Crystal, Space group, Case, Functional, Remark, Result
free-standing (001) slab of monoclinic (P21/c) HfO2 with 6 cation layers, -, "p(2×1), clean surfaces, 1 substitutional Mg at Hf sites with 1 O vacancy per 53 Å² cell, dopants in the surface cation layer", PBEsol on r²SCAN+rVV10 geometries, the same calculation in r2SCAN+rVV10 missed its lab check, energy of segregation from the centre of the film (negative if favourable) -2.104 eV per Mg
reaction Ir(EtCp)(chd)* → Ir(chd)* + (EtCp)* on Ir(211) precovered with 1.6 (EtCp) per nm², -, "1.82 nm² cell, chd: 1,3-cyclohexadiene", RPBE//rev-vdW-DF2, "an adsorbate's ring lies on the surface, and has nearly left its metal; the barrier may be far too high, as the path may not begin at the reactant's lowest pose; the reactant is unbound in this method, so this means little", E_a from the adsorbed reactant 0.82 eV
CdSe, No. 186, "Ga substituting for Cd at the I2 intrinsic stacking fault on (0001), charge q = +1, vs. the same site in the bulk on the polar fault's lower-energy side", r²SCAN (VASP), not checked against measurements; uncertain by about 0.01 eV from the potential step across the fault, "E_seg (cubic stacking, 0.4 Å from the fault midplane toward the cation face) 0.019 eV; segregation energy E_seg (negative if favorable) in locally cubic stacking, 3.1 Å from the fault center on the anion-face side -0.005 eV; segregation energy in a hexagonally stacked layer 4.0 Å from the fault centre towards the cation face 0.048 eV; segregation energy in a hexagonally stacked layer 11.1 Å from the fault centre towards the cation face 0.052 eV"
Ge4SeS3, No. 2, "Mo(Ge), ordered alloy, Wyckoff site 2i with 3 S neighbors at an average distance of 2.44 Å, chemical potentials of the pure elements", rev-vdW-DF2 with HSE06 band edges, not checked against measurements, defect formation energy E^f for a mid-gap Fermi level 1.49 eV; most stable charge state with the Fermi level at midgap 0.00 e
"Ni/2H-MoS2 (adatom on a free-standing monolayer, ε_xx = ε_yy = +4%)", -, -, dielectric-dependent range-separated hybrid r²SCAN, such values missed their lab check, (1+/0) level relative to the valence band maximum 0.30 eV; (1+/0) level's depth below the conduction band minimum 1.46 eV; (+1/0) charge transition level relative to the vacuum level -6.06 eV
clean Ge(001)-(2×1) surface, -, "reaction Pb (adatom) + Ge (top layer) → Pb (top layer) + Ge (adatom) (an adatom's exchange into the top layer), 2.56 nm² supercell", transition-state theory on RPBE//r²SCAN+rVV10, not checked against measurements, lg(k/s⁻¹) at 300 °C 1.6; lg(k/s⁻¹) at 400 °C 3.2; lg(k/s⁻¹) at 500 °C 4.4
rutile GeO2, No. 136, Pd(i), r²SCAN with HSE06 band edges, a lower state may be missing; less sure for a partly filled d or f shell; the host's gap may be too narrow, (2+/1+) level relative to the valence band maximum 2.54 eV; (2+/1+) level's depth below the conduction band minimum 1.21 eV; (1+/0) level relative to the valence band maximum 2.98 eV; (1+/0) level's depth below the conduction band minimum 0.77 eV
"SiO2(101) (α-cristobalite, single SiOH: 4.9 nm⁻²)", -, "Si atom (in a molecule with no bond to the surface; bonded to 3 H and N) of intact adsorbed SiH3(NEt2), coverage 0.61 × 10¹⁴ cm⁻²", HSE06 ΔSCF on r²SCAN+rVV10 geometries, "its lab check passed, but had no case like this", "Si 2p3/2 binding energy (referenced to the vacuum level of the adsorbate-free surface, calibrated to one measured line) 106.85 eV; Si 2p3/2 binding energy shift relative to the substrate peak -1.84 eV"
HfZrO4, No. 7, "O(i), net spin moment: 1 μB for charge -1, 0 μB for charge -2", hybrid DFT (HSE06), one charge is never the lowest (negative U); such values missed their lab check, FWHM at 0 K of the luminescence from electron capture by a centre of charge -1 0.65 eV
Ru2Al3, I4/mmm, "free-standing 1.86 nm thick (101) film, 31 atomic layers, both faces Al-terminated and cut 0.58 Å above the next Al layer, 300 K, current along [010]", PBEsol on rescaled r²SCAN geometries, not checked against measurements, width-normalized ballistic conductance at ΔE_F = -0.2 eV 12.0 G₀/nm; width-normalized ballistic conductance at ΔE_F = -0.1 eV 14.6 G₀/nm; width-normalized ballistic conductance at ΔE_F = +0.1 eV 11.2 G₀/nm; width-normalized ballistic conductance at ΔE_F = +0.2 eV 9.75 G₀/nm
AuAl2, No. 225, "Ta impurity, element-rich limits at μ_i = μ_i(pure element) or where a vacancy formation energy reaches zero, other compounds neglected", RPBE on r²SCAN geometries, the same calculation in r2SCAN missed its lab check, "equilibrium activation energy Q for diffusion via Al vacancies in the Au-rich limit, measured from its lowest-energy site 1.89 eV; Q (V_Al mechanism, equilibrium, Al-rich, from the most stable site) 2.52 eV"
CH2C(C)C(CH3)CO* + O* → CHC(C)C(CH3)CO* + OH* step on the (10-15) surface of Ru, -, -, rev-vdW-DF2, "this method missed its lab check; the barrier may be far too high, as the path may not begin at the reactant's lowest pose", transition-state energy relative to the separately adsorbed reactants 1.95 eV